Computed values

With HSE06 ΔSCF on r2SCAN geometries, we obtain for a Cu–Sn defect pair (Cu_{Zn}–Sn_{Zn}) in zinc oxide (ZnO) (charge +1, atom: O with 1 Sn at 1.95 Å, 2 Zn at 2.01 Å and 1 Cu at 2.31 Å, 2.0 Å from the defect) (remark: such values missed their lab check) an O 1s core-level binding energy shift from the defect-free crystal of 0.97 eV.
With r2SCAN + Boltzmann transport with a constant mean free path, we obtain for Ga₁₀La₂Ni (I4/mmm, No. 139) (r2SCAN-relaxed structure) (remark: this method missed its lab check; a component's sign depends on the scattering that is assumed; the bands' parts of the mean Hall coefficient nearly cancel, so unequal scattering could change even its sign; so anisotropic that a polycrystal's value can lie far from the mean) a low-field Hall coefficient R_0 for H ∥ a at T = 295 K of 15.9 ×10⁻¹⁰ m³/C, an initial slope dρ_H/dB of the ordinary Hall resistivity at 295 K for B ∥ c (negative if electron-like) of -0.473 ×10⁻¹⁰ m³/C and an ordinary ⟨R_H⟩ (295 K, B → 0, orientation average) of 10.5 ×10⁻¹⁰ m³/C.
Calculations on (Pb, H) co-doped rutile TiO₂ (1 Ti-site Pb and 2 interstitial H in 8 f.u.) (single-domain Cm phase, lowest-energy configuration sampled, clamped at its stress-free lattice, 0 K, parent rutile axes ordered a ≤ b) with r2SCAN+rVV10 with PBEsol's Born charges and ε∞ (remark: this method missed its lab check; undoped rutile TiO2 comes out much too soft) yield a directionally averaged static relative permittivity ε_r of 39.2, a static ε_r (E ∥ a) of 37.0, a static dielectric constant along b of 42.1 and a static k value in the c direction of 38.5.
With hybrid DFT (HSE06), we obtain for interstitial carbon within the layer of free-standing single-layer 1T-SnS₂ (remark: depends on the cell's size; the same atoms are lower as another defect; such values missed their lab check) a donor level (+/0) above E_v of 1.72 eV, a donor level (+/0) below E_c of 0.81 eV and a Fermi-level position of the +1/0 charge-state transition, with the vacuum level as zero of -5.72 eV.
With DD-PBE0 on HSE06 geometries, we obtain for a Mn atom occupying a Ga lattice site (Mn_{Ga}) in gallium nitride (GaN) (charge 0, spin 2, about C3v symmetry, nucleus: Ga with 4 N at 1.93 to 1.96 Å, 3.19 Å from the atom with the most spin, mean of 6 alike) a Voronoi spin population of the atom of 0.011 electrons.
With PBE0-D3(BJ)/SMD//B3LYP-D4, we obtain for the Si(NHSiH₃)₂(OH)-NHSiH₃ + 2 HF reaction in water (Si–N cleavage, silicon nitride cluster model) (3 extra explicit H2O, [preassociated etchant] = 1 M, associative mechanism) (remark: this method missed its lab check; the change with temperature is unreliable; ωB97M-V's Si-N barriers are far below those from measured etch rates) a log₁₀(k_TST/s⁻¹) per bond (80 °C, [preassociated etchant] = 1 M) of 3.9.
With LAK with a full core hole on r2SCAN geometries, we obtain for an O atom (of a hydroxyl; neighbours In at 2.09 Å (which has 5 O), Zn at 2.21 Å (5 O), In at 2.24 Å (6 O); H at 1.005 Å; 1.0 Å from the defect) at interstitial H (charge +1; as a hydroxyl; nearest metals In at 2.5 Å, In at 2.7 Å, In at 2.7 Å, Zn at 2.8 Å and Zn at 2.9 Å) in amorphous In-Zn oxide (In:Zn = 1:1) (remark: such values missed their lab check; a learned potential made the glass; includes a lasting rearrangement of the glass) an O K-edge XANES onset shift (same atom, with defect minus without) of 2.10 eV and an O K-edge NEXAFS centroid shift referenced to the same atom without the defect of 1.03 eV.
Calculations on gaseous B(NH3) (name: ammineboron) with ωB97M-V without VV10//ωB97X-D3(BJ) (remark: not checked against measurements) yield an orientationally averaged static electronic polarizability of 7.28 Å³.